Simulation summary

Formula	Space group	Theory	Result
KSc3VP4 (potassium scandium vanadium phosphide)	P-43m, No. 215	PET-OMat-S (machine-learned potential)	ΔE_f -0.80 eV/atom
GaIn3As2Sb2	P-4m2, No. 115	PET-OMAD-S (machine-learned potential)	V/N 29.9 Å³ per atom